DFT results

GeCu₂O₄ (I-42m, tetragonal) by DFT (PBEsol) → average DOS within approximately ±0.2 eV of the Fermi level 0.471 states/eV per atom
Pb₂ZrNbO₆ (P4/mmm, tetragonal), under an applied pressure of 5 GPa by DFT-LDA → average DOS within approximately ±0.2 eV of the Fermi level 0.346 states/eV per atom
Cu₆PtGa (P4/mmm, tetragonal), -3% biaxial strain in (110), no Poisson relaxation by DFT (PBE) → average DOS within approximately ±0.2 eV of the Fermi level 0.345 states/eV per atom, strain energy 26.51 meV per atom, mean in-plane stress σ_∥ (positive = tensile) -11.64 GPa
VTe2, sheet, on the lattice of TaTe2 by DFT (PBE) (remark: doubtful) → average DOS within approximately ±0.2 eV of the Fermi level 0.664 states/eV per atom, spin polarization around the Fermi energy 63.17 %
rock salt NbC (Fm-3m, cubic), under biaxial strain of +2.25% in the (001) plane by LAK → average DOS within approximately ±0.2 eV of the Fermi level 0.377 states/eV per atom, Fermi velocity averaged over the Fermi surface 8.085 10⁵ m/s, strain energy 23.80 meV per atom, mean in-plane stress σ_∥ (positive = tensile) 14.40 GPa
GaAl₂ (C2/c, monoclinic), under an applied pressure of 4 GPa by DFT (PBE) → average DOS within approximately ±0.2 eV of the Fermi level 0.368 states/eV per atom
Sr₂WO₄ (I4/mmm, tetragonal) by DFT (PBEsol) → average DOS within approximately ±0.2 eV of the Fermi level 0.326 states/eV per atom
Ti₂CrN₃ (P-3m1, trigonal), shear strain of +4.5% between the [1-100] and [0001] directions by DFT-LDA → average DOS within approximately ±0.2 eV of the Fermi level 0.586 states/eV per atom, spin polarization around the Fermi energy 26.76 %, maximum spin magnetic moment on a single atom 1.985 μ_B
Sr (Im-3m) by rev-vdW-DF2 → average DOS within approximately ±0.2 eV of the Fermi level 1.736 states/eV per atom, Fermi velocity averaged over the Fermi surface 2.732 10⁵ m/s, ΔE vs. FCC 25.73 meV per atom
Cu2CdZnO4 (Pm) by r2SCAN+D4 → average DOS within approximately ±0.2 eV of the Fermi level 0.766 states/eV per atom
Zn₃Au₃Si₂ (Pmmm, orthorhombic), under an applied pressure of 8 GPa by DFT-LDA (remark: doubtful: the k-mesh, or the interpolation on it, may be too coarse) → average DOS within approximately ±0.2 eV of the Fermi level 0.328 states/eV per atom
MoTaW₂ (Cmm2, orthorhombic), lattice parameters set to TiTaW₂ values by DFT (PBEsol) → average DOS within approximately ±0.2 eV of the Fermi level 0.393 states/eV per atom, Fermi velocity averaged over the Fermi surface 7.271 10⁵ m/s, Drude plasma energy ħω_p averaged over directions 6.772 eV, direction-averaged ρλ 9.579 10⁻¹⁶ Ω m²
CdSnSSe (P4/mmm), at 3 GPa by DFT-LDA → average DOS within approximately ±0.2 eV of the Fermi level 0.178 states/eV per atom, Fermi velocity averaged over the Fermi surface 7.828 10⁵ m/s
NbTi (Pm-3m, cubic) by DFT (PBE) → average DOS within approximately ±0.2 eV of the Fermi level 2.050 states/eV per atom, Fermi velocity averaged over the Fermi surface 3.730 10⁵ m/s
NiAl2 (Immm), -1.6% biaxial strain in the (001) plane by RPBE → average DOS within approximately ±0.2 eV of the Fermi level 0.286 states/eV per atom, Fermi velocity averaged over the Fermi surface 7.454 10⁵ m/s, strain energy 3.313 meV per atom, mean in-plane stress σ_∥ (positive = tensile) -1.954 GPa
HfMoN₂ (P4/mmm, tetragonal), lattice parameters set to TiMoN₂ values by r2SCAN meta-GGA → average DOS within approximately ±0.2 eV of the Fermi level 0.539 states/eV per atom, Fermi velocity averaged over the Fermi surface 5.840 10⁵ m/s
MnSi₂ (I4/mmm, tetragonal) by DFT-LDA → average DOS within approximately ±0.2 eV of the Fermi level 0.356 states/eV per atom, Fermi velocity averaged over the Fermi surface 3.774 10⁵ m/s, spin polarization around the Fermi energy 49.58 %, maximum spin magnetic moment on a single atom 0.892 μ_B, ΔE relative to I4/mcm -46.17 meV per atom, shear modulus (VRH average) 135.1 GPa
Ti₂HgC₂ (P4mm, tetragonal), +1.5% [110] uniaxial strain by DFT (PBE) → average DOS within approximately ±0.2 eV of the Fermi level 0.309 states/eV per atom, strain energy 2.651 meV per atom, uniaxial stress σ (positive in tension) 3.300 GPa
CuScO₂ (P4/mmm, tetragonal) by DFT (PBE) → average DOS within approximately ±0.2 eV of the Fermi level 0.311 states/eV per atom, Fermi velocity averaged over the Fermi surface 5.050 10⁵ m/s
LaPt₂Si (R-3m, rhombohedral), lattice parameters set to LaNi₂Si values by SCAN → average DOS within approximately ±0.2 eV of the Fermi level 0.433 states/eV per atom, Fermi velocity averaged over the Fermi surface 6.778 10⁵ m/s
Co₂NiPt (I4/mmm, tetragonal) by DFT (PBE) → average DOS within approximately ±0.2 eV of the Fermi level 1.052 states/eV per atom, Fermi velocity averaged over the Fermi surface 3.162 10⁵ m/s, spin polarization around the Fermi energy -68.43 %, maximum spin magnetic moment on a single atom 1.772 μ_B
ordered Ta₀.₅Nb₀.₅N (P-6m2, hexagonal), under biaxial strain of +1% in the (0001) plane by LAK → average DOS within approximately ±0.2 eV of the Fermi level 0.166 states/eV per atom, Fermi velocity averaged over the Fermi surface 4.353 10⁵ m/s
body-centered cubic Ag by AM05 → average DOS within approximately ±0.2 eV of the Fermi level 0.279 states/eV per atom, Fermi velocity averaged over the Fermi surface 13.76 10⁵ m/s, ΔE vs. FCC 29.84 meV per atom
Mg4AuBi2Sb3 (Pm) by DFT-LDA (remark: doubtful) → average DOS within approximately ±0.2 eV of the Fermi level 0.086 states/eV per atom